Simulation summary

formula	symmetry	method	remark	total magnetic moment per atom [Bohr magnetons per atom]
Co5 Pt2 V1	Amm2	r2SCAN	-	0.9
As2 Hf6 Si1	P-6	r2SCAN	-	0.0
Al1 Se3 Zr1	P21/c	r2SCAN	-	0.0
Ca1 Cr1 O6 Te1	C2	r2SCAN+U+rVV10	-	0.0
Bi1 Br1 Te1	P3m1	r2SCAN+rVV10	-	0.0
LiBi2SbO6	R3	HSE06	-	0.0
Au1 Mn1 Pd1	I4mm	r2SCAN	-	0.0
B2 Ca1 La2 N4	Immm	r2SCAN	-	0.0
Cl1 F1 H1 Na1	Ima2	r2SCAN	-	0.0
EuF2	P4/nmm	r2SCAN	the magnetic order is undecided	2.3
KBaFe4P4	Cmmm	r2SCAN	-	0.0
Gd1 Ir5	P6/mmm	r2SCAN	-	1.1
Al2 Cd1 S3 Se1	P21	r2SCAN	-	0.0
Be3 N2	P63/mmc	PBE	-	0.0
H4 K2 Ni1 Rb2	I4/mmm	r2SCAN+rVV10	-	0.0
TlMoF6	Immm	r2SCAN+U	the magnetic order is undecided	0.1